Calculated properties

With HSE06, we obtain for Pb$_{4}$CdS$_{2}$Te$_{3}$ (Cm, No. 8) a ΔH$_{f}$ of -0.5 eV/atom.
With HSE06, we obtain for RbGeSbBr$_{6}$ (P312, No. 149) (remark: doubtful: it includes the strain energy of another functional's geometry) a ΔH$_{f}$ of -1.0 eV/atom.